DFT results

According to HSE, oxygen vacancy with 2 incorporated hydrogen atoms near the interface of amorphous HfO2 on amorphous SiO2 (1.5 Å into the a-SiO2 from interface 1) (remark: one site in one model; the passivant doesn't stay bonded at the defect; includes a wider rearrangement of the stack; an unsure charge correction; its depth differs with its charge; not checked against measurements) has a binding energy relative to 2 separated H interstitials 4.0 Å deep in amorphous SiO2 (positive for binding), with the Fermi level at the a-HfO2 VBM of 1.19 eV.